Computed values

Q: What does r2SCAN+rVV10 give for TaInF3 (Pm-3m) (remark: doubtful: a missing or small moment may come from starting with too little spin, or none)?
A: The density of states within about 0.4 eV of the Fermi energy is 1.073 states/eV per atom.

Task: estimate the MS2 result for InSbTe2 (C2/m).
Answer: electron effective mass m* 0.12 m_e

Task: estimate the LDA+U result for UNCl (uranium nitride chloride) (P4/nmm).
Answer: calculated electronic band gap 0.6 eV

Q: What does mTASK give for NaSb<sub>3</sub>O<sub>4</sub>Br<sub>2</sub> (Amm2)?
A: The harmonic average of the effective mass of holes over crystal directions is 1.032 m_e.

Task: estimate the r2SCAN+D3(BJ) result for Hf2ZrTiSe8 (P2) (-1.6% biaxial strain in the (100) plane).
Answer: maximum first-shell Ti–neighbour separation r<sub>max</sub> 2.582 Å and perpendicular strain ε<sub>⊥</sub> along the (100) normal 0.753 %

Q: What does HSE give for RbKS<sub>5</sub> (Cm)?
A: The electron effective mass m* is 0.90 m_e.

Task: estimate the LDA result for ScCdGa (P-6m2) (on the lattice of ScAgGa).
Answer: calculated electronic band gap 0.0 eV

Task: estimate the GGA-PBEsol result for Zr<sub>8</sub>V (I4/mmm) (remark: not the ground state; doubtful).
Answer: cell volume per atom 21 Å³/atom

Task: estimate the GGA-PBEsol result for Ag2LiSbS4 (I-42m).
Answer: harmonic average of the effective mass of holes over crystal directions 0.295 m_e, isotropic shear modulus μ (Hill approximation) 12.28 GPa, Young's modulus (Voigt–Reuss–Hill average) 33.76 GPa, elastic stiffness c11 51.33 GPa and elastic stiffness c12 37.76 GPa

Q: What does PET-MAD-S 1.6 (machine-learned potential) give for V<sub>6</sub>Pb<sub>2</sub>O (P-3m1)?
A: The wavenumber of the lowest-lying optical phonon at the Brillouin zone centre (negative if imaginary) is 82.50 cm⁻¹.

Task: estimate the HSE result for V<sub>4</sub>O<sub>9</sub> (Pnma) (+1.5% uniaxial strain along [010]).
Answer: largest on-site spin moment 0.825 μB

Task: estimate the SevenNet-l3i5 (machine-learned potential) result for MoCoSi (F-43m).
Answer: cell volume per atom 14 Å³/atom